P42/nmc-phase ZrO2 whose cation sites are 6.25% Sc and whose anion sites are 3.12% F, zero stress, one Zr30Sc2O62F2 special quasirandom structure (SQS) | r2SCAN+rVV10 | crystal density: 5.958 g/cm³ | effective polar-mode frequency: 206 cm⁻¹
wurtzite Al0.67Sc0.33N with Ti on 4.17% of the cation sites and C on 4.17% of the anion sites, stress-free, one quasi-random Al30Sc16Ti2C2N46 cell | r2SCAN+rVV10 | crystal density: 3.420 g/cm³ | effective polar-mode frequency perpendicular to the c-axis: 611 cm⁻¹ | effective polar phonon frequency along the c axis: 478 cm⁻¹
HfO2, tetragonal, S.G. P42/nmc, 6.25% of cation sites occupied by Si, in-plane cell vectors of the polar phase's (111) plane scaled by +1% biaxial strain, own orientation of lowest energy, one special quasi-random Hf30Si2O64 cell | r2SCAN+rVV10 (remark: the tetragonal cell is distorted, and is tetragonal only on average) | crystal density: 10.113 g/cm³ | effective polar-mode frequency: 234 cm⁻¹
TiN with an amorphous structure, melted and then quenched | DFT (PBEsol) (remark: one sample is partly crystalline; a learned potential made the glass) | volumetric mass density: 4.80 g/cm³ | volume change from the Fm-3m crystal with as many atoms (uncertain by 0.5 points or more): 14.7 %
Ge-doped monoclinic ZrO2 (P21/c) with 6.25% of cation sites substituted, in-plane cell vectors of the polar phase's (111) plane scaled by 0% biaxial strain, own orientation of lowest energy, one special quasi-random Zr30Ge2O64 cell | r2SCAN+rVV10 (remark: the monoclinic phase is strongly distorted) | crystal density: 5.750 g/cm³ | effective polar-mode frequency: 274 cm⁻¹
TaC in Fm-3m, randomly placed Cl atoms on C sites, 5.8 per 100 lattice sites, or 12% of the C sites | DFT (PBEsol) | crystal density: 14.0 g/cm³ | volume change relative to the perfect crystal with the same number of lattice sites (uncertainty at least 0.5 percentage points): 6.1 %
Y-substituted polar orthorhombic Hf0.5Zr0.5O2 with Y on 12.5% of cation sites and 3.12% of the O sites vacant to compensate it, zero stress, one Hf14Zr14Y4O62 special quasirandom structure (SQS) | r2SCAN+rVV10 | crystal density: 7.773 g/cm³ | effective polar-mode frequency: 286 cm⁻¹
orthorhombic ReAl6 in Cmcm, Re randomly substituted for Al, c = 6.1/100 per lattice site, or 7% relative to Al sites only | DFT (PBEsol) (remark: the perfect host distorts too; many defects may have changed form on relaxing) | crystal density: 6.24 g/cm³ | volume change relative to the perfect crystal with the same number of lattice sites (uncertainty at least 0.5 percentage points): -1.4 %
solid Ir(cod)(C5H6B) (C5H6B has SMILES B1C=CC=C[CH-]1), molecular crystal, space group P21/c, 4 formula units per primitive cell, hypothetical packing copied from the Rh analogue, an ordered model of a disordered crystal | rev-vdW-DF2 | calculated density: 2.224 g/cm³ | unit-cell length along the unique axis: 13.144 Å
polar orthorhombic (Pca21) ZrO2 with Y on 3.12% of the cation sites and F on 1.56% of the anion sites, stress-free, one quasi-random Zr31YO63F cell | r2SCAN+rVV10 | crystal density: 6.004 g/cm³ | effective polar-mode frequency: 305 cm⁻¹
tetragonal (P42/nmc) ZrO2 with Ce on 18.8% of the cation sites, stress-free, one quasi-random Zr26Ce6O64 cell | r2SCAN+rVV10 | crystal density: 6.319 g/cm³ | effective polar-mode frequency: 217 cm⁻¹
tetragonal (P42/nmc) Hf0.5Zr0.5O2 doped with Si on 3.12% of the cation sites, plus uncompensated vacancies on 3.12% of the O sites, zero stress, one Zr16Hf15SiO62 special quasirandom structure (SQS) | r2SCAN+rVV10 | crystal density: 8.113 g/cm³ | effective polar-mode frequency: 209 cm⁻¹